DFT results

Calculations on a (010) film of FeCo2B (about 10 Å thick, with Ni for the outermost Co) with hybrid DFT (HSE06) yield a density of electronic states g(E) within roughly 0.2 eV on either side of the Fermi level of 0.187 states/eV per atom, a spin polarisation of the electronic states near the Fermi level of 24.83 % and a largest atomic spin magnetic moment of 3.146 μ_B. Calculations on a neutral vacancy on the Sn sublattice (V$_\text{Sn}$) in Y$_4$SnPTe$_2$ (P2/m, No. 10) (supercell size: 32 atoms, reference: pure elements) with DFT-PBEsol yield a defect formation enthalpy ΔH$_f$ of 2.1 eV. With hybrid DFT (HSE06), we obtain for the (1 0 0) facet of Rb$_2$MgClBr$_3$ (Immm, No. 71) (5.0 Å thick) a surface energy of 0.1 J/m^2. Calculations on Sc$_3$GaO (Cmcm, No. 63) with HSEsol+SOC yield a density of electronic states g(E) within roughly 0.4 eV on either side of the Fermi level of 0.489 states/eV per atom.